Calculated properties

r2SCAN+rVV10 run on calcium magnesium cadmium sulfide (CaMgCd2S4) (Pc) finished: shear modulus μ = 12 GPa, E-modulus = 33 GPa
DFT (r2SCAN) run on Ca7Ge9O24 (P1) finished: shear modulus μ = 60 GPa, E-modulus = 155 GPa
DFT (r2SCAN) run on Hg2SO4 (P2/c) finished: shear modulus μ = 14 GPa, E-modulus = 38 GPa
DFT (r2SCAN) run on scandium zirconium cobalt silicide (Sc2ZrCo3Si3) (Pnma) finished: shear modulus μ = 90 GPa, E-modulus = 223 GPa
DFT (r2SCAN) run on zirconium lead boride (Zr5Pb2B8) (P3m1) finished: shear modulus μ = 129 GPa, E-modulus = 308 GPa
r2SCAN+rVV10 run on cadmium zinc tin nitride (CdZn3Sn4N8) (P-4) finished: shear modulus μ = 61 GPa, E-modulus = 162 GPa
DFT-PBEsol run on In27As26I (F-43m) finished: shear modulus μ = 20 GPa, E-modulus = 52 GPa
DFT (r2SCAN) run on NdAgOS (P4/nmm) finished: shear modulus μ = 38 GPa, E-modulus = 100 GPa